First-principles data

At the r²SCAN+rVV10 level, a neutral Mg atom on Al's site in clean AlN(10-10) (1.23 nm² cell) (remark: a carrier lies partly on the slab's underside) shows an avg. Mg-host bond length (top atomic layer) of 2.00 angstrom, an avg. Mg-host bond length (Mg in atomic layer 2) of 2.03 angstrom, an average bond length between Mg in the third atomic layer and its host neighbors of 2.04 angstrom, a mean length of the Mg atom's bonds to the host (in the fourth atomic layer) of 2.04 Å and an average Mg–host bond length for Mg in the sixth atomic layer of 2.03 angstrom.
According to HSE06 + transition-state theory with a kT/h prefactor, silicon dangling bond backed by one germanium, one oxygen and one silicon atom near the interface of HfO$_2$/SiO$_2$ on Si$_{0.75}$Ge$_{0.25}$(001) strained to the silicon lattice (0.6 Å into the Si0.75Ge0.25 from interface 1, the upper (001) face of Si0.75Ge0.25 against SiO2, total charge -1, reaction: Si-H → H in one of that atom's back bonds) (remark: one path at one site in one model; a carrier stays in the bands, so the reacting atoms have another charge; this method missed its lab check) has a base-10 logarithm of the zero-point-corrected forward rate in s⁻¹ at 125 °C of -14.6 and a base-10 logarithm of the zero-point-corrected forward rate in s⁻¹ at 400 °C of -3.2.